{"formula": "orthorhombic Ni3Sb", "xc": "DFT-r2SCAN", "second-order elastic constant C44 [GPa]": 70.4, "second-order elastic constant C55 [GPa]": 37.5, "second-order elastic constant C66 [GPa]": 67.1}